Calculated properties

DFT-LDA run on CoNiSi in Amm2, No. 38 finished: density of states N(E) averaged over approximately EF ± 0.2 eV = 0.927 states/eV per atom, spin polarisation near the Fermi level = -12.53 %, largest local spin magnetic moment μ_spin = 0.345 μB
AM05 run on HfTi₃N₄ in Cmmm, No. 65, -1% isotropic strain within the (001) plane finished: density of states N(E) averaged over approximately EF ± 0.2 eV = 0.406 states/eV per atom
rSCAN run on Ni₄InBi in P6̄m2, No. 187, under an applied pressure of 8 GPa finished: density of states N(E) averaged over approximately EF ± 0.2 eV = 0.593 states/eV per atom
WC run on AlCu in R3̄m, No. 166 finished: density of states N(E) averaged over approximately EF ± 0.2 eV = 0.327 states/eV per atom, average electron speed at the Fermi level = 9.688 10⁵ m/s
r²SCAN run on Ti₃Zr₂N₅ in R3̄m, No. 166 finished: density of states N(E) averaged over approximately EF ± 0.2 eV = 0.373 states/eV per atom
DFT-LDA run on W4N3 in I4/mmm finished: density of states N(E) averaged over approximately EF ± 0.2 eV = 0.683 states/eV per atom
GGA-PBEsol run on hexagonal close-packed tin, relaxed from hcp finished: density of states N(E) averaged over approximately EF ± 0.2 eV = 0.515 states/eV per atom, average electron speed at the Fermi level = 12.36 10⁵ m/s, energy difference ΔE with respect to the P63/mmc phase = -20.86 meV per atom
GGA-PBEsol run on TiAg in P4/nmm finished: density of states N(E) averaged over approximately EF ± 0.2 eV = 0.564 states/eV per atom, average electron speed at the Fermi level = 4.146 10⁵ m/s